Simulation summary

Formula  Space group  Case  Theory  Result
Np₂O₂BrCl  No. 99  237Np Mössbauer spectrum  r2SCAN  average isomer shift relative to NpAl₂ 29 mm/s
C₁₂H₁₈O₂S  No. 2  -  r²SCAN+rVV10  E(VB) − E(VB−1) 0.03 eV
Ti₂Ta₄Al₃C₃ (titanium tantalum aluminum carbide)  No. 15  -  r2SCAN  ωp 3.86 eV; Fermi-surface rms average of vF 5.04 ×10⁵ m/s; resistivity–mean free path product (ρλ) 17.9 ×10⁻¹⁶ Ω m²; lowest free-carrier plasma energy 2.57 eV; max. plasma freq. 4.37 eV; best-axis ρλ 14.5 ×10⁻¹⁶ Ω m²
Pd8P2Te  C2/m  -  r2SCAN  R at λ = 450 nm 46 %; R at λ = 550 nm 49 %; R at λ = 633 nm 57 %; R at λ = 650 nm 58 %